With GGA-PBEsol, we obtain for M'-type YTaO4 (-0.5% equibiaxial strain in (010)) an E(ε) − E(0) of 0.667 meV/atom and a ⟨σ_∥⟩ (tension positive) of -1.785 GPa.

With PET-OMat-S (machine-learned potential), we obtain for SrPb2Bi (space group P4/mmm, #123) (+0.8% equibiaxial strain in (110)) an E(ε) − E(0) of 0.721 meV/atom and a ⟨σ_∥⟩ (tension positive) of 0.432 GPa.

Calculations on SnSi3 (space group P3m1) (+1.5% biaxial strain in the (0001) plane) with r²SCAN yield an E(ε) − E(0) of 6.012 meV/atom and a ⟨σ_∥⟩ (tension positive) of 2.651 GPa.

Calculations on GaAlAs2 (space group P3m1) (+1.5% biaxial strain in the (0001) plane) with GGA-PBEsol yield an E(ε) − E(0) of 4.886 meV/atom and a ⟨σ_∥⟩ (tension positive) of 2.316 GPa.

With GGA-PBEsol, we obtain for ordered In0.5Al0.25Ga0.25P0.5Sb0.5 (space group Cm, #8) (-2.4% equibiaxial strain in (010)) an E(ε) − E(0) of 11.71 meV/atom and a ⟨σ_∥⟩ (tension positive) of -2.943 GPa.

Calculations on RbPbTlBr6 (space group P312, #149) (+1.5% biaxial strain parallel to (11-20), zero out-of-plane strain) with GGA-PBEsol yield an E(ε) − E(0) of 1.174 meV/atom and a ⟨σ_∥⟩ (tension positive) of 0.306 GPa.

With GFN1-xTB (tight binding), we obtain for ordered Ga0.75Al0.25N (space group Amm2, #38) (ε_[001] = -1.5%, uniaxial) an E(ε) − E(0) of 0.879 meV/atom and a uniaxial tensile stress (negative in compression) of -1.457 GPa.

Calculations on double perovskite NaLa2TaO6 (+2.25% shear, axes [010] and [100]) with GGA-PBEsol yield an E(ε) − E(0) of 1.172 meV/atom and a shearing stress (τ) of 1.218 GPa.

Calculations on Ga4SiO8 (space group C2/m) (+4.5% biaxial strain in the (001) plane, other dimensions held) with r²SCAN yield an E(ε) − E(0) of 54.66 meV/atom and a ⟨σ_∥⟩ (tension positive) of 16.92 GPa.

Calculations on hexagonal LiO (ε_[11-20] = -1.5%, uniaxial) with r²SCAN yield an E(ε) − E(0) of 1.297 meV/atom and a uniaxial tensile stress (negative in compression) of -2.831 GPa.

Calculations on Zn6S3Se2Te (space group P3m1) (+0.75% biaxial strain in the (0001) plane) with r²SCAN yield an E(ε) − E(0) of 1.044 meV/atom and a ⟨σ_∥⟩ (tension positive) of 0.997 GPa.

With PET-OMat-S+D3(BJ) (machine-learned potential), we obtain for KN3 (space group R-3m, #166) (+6.75% shear, axes [1-100] and [11-20]) an E(ε) − E(0) of 1.543 meV/atom and a shearing stress (τ) of 0.330 GPa.

Calculations on CsRb2MgBr5 (space group Immm, #71) (+1.5% biaxial strain parallel to (100), zero out-of-plane strain) with GGA-PBEsol yield an E(ε) − E(0) of 1.970 meV/atom and a ⟨σ_∥⟩ (tension positive) of 0.556 GPa.

Calculations on MnP-type NiSi (+2% biaxial strain parallel to (100), zero out-of-plane strain) with GFN1-xTB (tight binding) (remark: doubtful: it relaxed to a cell whose proportions differ from the given one's by over 8%) yield an E(ε) − E(0) of 6.433 meV/atom and a ⟨σ_∥⟩ (tension positive) of 3.210 GPa.

Calculations on ordered InAs0.8Sb0.2 (space group I-4, #82) (+3.6% shear, axes [001] and [110]) with WC yield an E(ε) − E(0) of 3.838 meV/atom and a shearing stress (τ) of 1.161 GPa.

Calculations on ordered Ga0.5Al0.5P0.5As0.5 (space group R3m, #160) (-3% strain along [0001], no Poisson relaxation) with GGA-PBEsol yield an E(ε) − E(0) of 10.10 meV/atom and a uniaxial tensile stress (negative in compression) of -4.912 GPa.